{"formula": "Mg4Ir2GeSi", "sg": "P-6m2", "case": "As substituting for Ge, 1 in 4", "xc": "LDA+SOC", "average DOS within approximately ±0.4 eV of the Fermi level [states/eV per atom]": 0.265}
{"formula": "Pt4Zn3Ga", "sg": "I4/mmm", "xc": "PET-OMat-S (machine-learned potential)", "lowest optical-branch frequency at the BZ center (negative for an imaginary mode) [cm^-1]": 61.60}
{"formula": "MgCdHgS3", "sg": "Imm2", "xc": "DFT (PBEsol)", "remark": "without LO-TO splitting", "top zone-centre optical mode [cm^-1]": 345}
{"formula": "Ti3Au5(110) slab", "sg": "P4/mmm", "case": "9.6 Å thick film", "xc": "DFT (PBEsol)", "vacuum work function [eV]": 4.72}
{"formula": "Hf5NbIn2(100) slab", "sg": "I4/mmm", "case": "8.7 Å thick film", "xc": "HSE06 hybrid DFT", "average DOS within approximately ±0.2 eV of the Fermi level [states/eV per atom]": 0.805}
{"formula": "Sr2Au3Ga6", "sg": "P31m", "case": "neutral missing Sr atom, 33-site supercell, all Δμ = 0 relative to the elemental phases", "xc": "r2SCAN+SOC", "remark": "doubtful: it includes the strain energy of another functional's geometry", "defect formation enthalpy ΔH_f [eV]": 3.36}
{"formula": "ordered BaIn0.5Ga3.5", "sg": "P-4m2", "xc": "HSE06 hybrid DFT", "average DOS within approximately ±0.4 eV of the Fermi level [states/eV per atom]": 0.238}
{"formula": "HfCuSn", "sg": "P31m", "case": "Zn substituting for Cu, 1 in 9", "xc": "SOGGA", "average DOS within approximately ±0.4 eV of the Fermi level [states/eV per atom]": 0.478}
{"formula": "LiTlHgTe2(110) slab", "sg": "C2/m", "case": "8.6 Å thick film", "xc": "HSE06 hybrid DFT", "valence band maximum below the vacuum level [eV]": 5.18}
{"formula": "Sr2TeBr2(11-20) slab", "sg": "P-3m1", "case": "9.5 Å thick film", "xc": "r2SCAN+rVV10", "valence band maximum below the vacuum level [eV]": 5.30}
{"formula": "VPt4SSe9", "sg": "P3m1", "case": "neutral Pt vacancy (site 3 of 4), 45-atom cell", "xc": "rMS-RPBEl", "average DOS within approximately ±0.4 eV of the Fermi level [states/eV per atom]": 0.415, "DOS spin polarization near E_F [%]": 30.02, "total spin magnetic moment of the cell [Bohr magnetons]": 3.857, "maximum atom-resolved spin moment [Bohr magnetons]": 1.652}
{"formula": "TaRuCo2", "sg": "I4/mmm", "case": "(100) surface, 5.5 Å film", "xc": "r2SCAN meta-GGA", "vacuum work function [eV]": 4.57}
{"formula": "CoPd5", "sg": "Cmmm", "case": "(100) surface, 7.6 Å film", "xc": "DFT (PBEsol)", "nearest-neighbor distance averaged over all atoms [angstrom]": 2.596, "z_max − z_min of the slab's atomic positions [angstrom]": 5.726, "shortest interatomic contact [angstrom]": 2.524}
{"formula": "BaMn2PAs", "sg": "I4mm", "xc": "MACE-MPA-0 (machine-learned potential)", "atomic volume [A^3/atom]": 19.5}
{"formula": "ScZrSnC(11-20) slab", "sg": "P63mc", "case": "8.3 Å thick film", "xc": "HSE06 hybrid DFT", "vacuum work function [eV]": 3.27}
{"formula": "ordered PbSe0.25Te0.75", "sg": "Cmmm", "xc": "DFT (PBEsol)", "atomic volume [A^3/atom]": 32.1}
{"formula": "BaN3Cl", "sg": "P21/m", "case": "neutral Ar interstitial, 30-atom cell", "xc": "B1WC", "calculated maximum bandgap in the neighbourhood of the Fermi energy [eV]": 5.437, "calculated E_gap (HOMO-LUMO) [eV]": 5.437}
{"formula": "ordered In0.25Al0.75P0.75As0.25", "sg": "Pmm2", "xc": "r2SCAN meta-GGA", "a-axis lattice constant [angstrom]": 3.978, "unit cell dimension b [angstrom]": 3.979, "c [angstrom]": 11.28}
{"formula": "ordered InTe0.25Se0.5S0.25", "sg": "P2/m", "xc": "HSE06+D3", "average nearest-neighbor distance around In (CN = 4) [angstrom]": 2.693}
{"formula": "LuSc3C3", "sg": "Cc", "xc": "DFT (PBEsol)", "remark": "doubtful: the gap is so narrow that the bands may be inverted", "harmonic mean of the directional hole effective masses [m_e]": 0.093}
{"formula": "SnZnO2(001) slab", "sg": "P-1", "case": "4.4 Å thick film", "xc": "HISS", "valence band maximum below the vacuum level [eV]": 6.15}
{"formula": "ordered In0.375Ga0.125Al0.5As", "sg": "Cm", "case": "neutral missing In atom (site 3 of 3), supercell of 32 atoms", "xc": "r2SCAN meta-GGA", "mean outward displacement of first-shell atoms from the defect site [angstrom]": -0.139, "max. displacement of host atoms [angstrom]": 0.286}
{"formula": "Ba2TeH2", "sg": "I4/mmm", "xc": "DFT (PBEsol)", "remark": "doubtful", "harmonic mean of the directional hole effective masses [m_e]": 0.440}
{"formula": "ordered PbSn2Se2.5Te0.5", "sg": "P3m1", "case": "neutral Pb-on-Se antisite defect (site 2 of 5), 36-site supercell, all Δμ = 0 relative to the elemental phases", "xc": "r2SCAN-L", "remark": "doubtful: it includes the strain energy of another functional's geometry", "defect formation enthalpy ΔH_f [eV]": 2.49}